Computed values

With RPBE on rescaled rev-vdW-DF2 geometries, we obtain for one hydrogen atom incorporated on the silicon sublattice in the outermost plane of the silicon-terminated (021) face of ZrSi₂ (axes c < a < b, H sits at the side of the vacancy, whose formation is included) (remark: the same calculation in rev-vdW-DF2 missed its lab check on pure metals) a substitution energy of H for Si, H from gaseous ½ H₂, Si returned to solid Si of 0.02 eV and a segregation energy ΔE_seg referenced to a like site 5.6 Å beneath the surface (negative values favour this site) of -1.58 eV.

Calculations on the band of the bend of OH bonded to Mo (the higher in wavenumber of 2 such; one mode per cell) at the reacting site after the step O-MoCl3(OH)* + H2O → O-MoCl2(OH)2* + HCl (earlier: MoCl5 binds at O-H and loses Cl as HCl, then H2O replaces the grafted group's Cl with OH, releasing HCl) on α-cristobalite SiO2(101) with 4.9 single silanols per nm² (1.6 nm² cell) with rev-vdW-DF2 (remark: not checked against measurements; the product may have lower forms) yield an infrared intensity per cell for polarization perpendicular to the surface of 0.1 km/mol.

With LAK on r2SCAN geometries, we obtain for a Zn atom (bonded to 4 O; 3.77 Å from the defect) at interstitial H (charge -1; as a hydroxyl; nearest metals Zn at 2.5 Å, Ga at 2.7 Å, Zn at 2.7 Å, In at 2.9 Å and In at 2.9 Å) in amorphous oxide with a metal composition of In:Ga:Zn = 2:1:3 (remark: such values missed their lab check; a learned potential made the glass; it may ionize in a larger cell; metals trap two of the electrons, and in HSE06 such forms are almost never as stable as charge +1; includes a lasting rearrangement of the glass) a zinc-67 quadrupolar coupling C_Q of 32.0 MHz.

With optB88-vdW//rev-vdW-DF2, we obtain for CH₃OH* dissociation to CH₂OH* + H* on CO/Ru(0001) with 5.9 CO species/nm² (A = 1.02 nm²) (remark: the same calculation in rev-vdW-DF2 missed its lab check on clean surfaces' barriers) an E_a from the adsorbed reactant of 0.91 eV, a reverse activation barrier from the separately adsorbed products of 0.78 eV and a ΔΔE_TS (covered − clean, each vs. gas phase) of -0.15 eV.

Calculations on a W dopant on a Zn site in ordered ZnSe₀.₂₅S₀.₇₅ in P4̄3m, #215 (ordered alloy, under the most favorable growth conditions for the defect, Δμ_W = 0 eV and Δμ_Zn = -0.61 eV relative to the elemental phases) with r2SCAN with HSE06 band edges (remark: not checked against measurements) yield a formation energy in the +2 charge state with the Fermi level at the valence band maximum of 0.41 eV, a formation energy in the +1 charge state with the Fermi level at the valence band maximum of 1.96 eV, a formation energy in the 0 charge state with the Fermi level at the valence band maximum of 4.17 eV, a formation energy in the -1 charge state with the Fermi level at the valence band maximum of 6.88 eV, a formation energy in the -2 charge state with the Fermi level at the valence band maximum of 10.05 eV and a ΔH_f (E_F = E_VBM + E_g/2) of 3.45 eV.

With r2SCAN-D4//ωB97X-D3(BJ), we obtain for the gas-phase protolysis Rh(EtCp)(cod) + N2H4 → Rh(NH2NH)(cod) + EtCpH (EtCpH: 1-ethylcyclopentadiene, cod: 1,5-cyclooctadiene) (remark: the same calculation in ωB97M-V missed its lab check on activation energies; the saddle lies below the separated products) an enthalpy of the singlet transition state relative to the separated reactants at 298 K of 90.3 kJ/mol.

With r2SCAN-D4//ωB97X-D3(BJ), we obtain for the gas-phase formation of W(OH)₂Cl₃ and HCl from W(OH)Cl₄ and H₂O by protonolysis (remark: the same calculation in ωB97M-V missed its lab check on activation energies; the saddle lies below the separated products; strong spin-orbit coupling is left out) an enthalpy of the doublet transition state relative to the separated reactants at 298 K of -11.2 kJ/mol.

With r2SCAN+rVV10, we obtain for a 6-layer stack of BN in Ab Bc Ca Ab Ca Bc stacking (anion positions in capital letters, lowest atomic plane first) (remark: not checked against measurements) a layer-projected weight of the valence band maximum (VBM) on layer 6 from the bottom of 0.00 %, a M-valley conduction band edge E_c relative to the vacuum level on the upper side of -1.373 eV, a CBM weight on layer 1 from the bottom of 2 %, a CBM weight on layer 2 from the bottom of 10 %, a CBM weight on layer 3 from the bottom of 22 % and a CBM weight on layer 4 from the bottom of 47 %.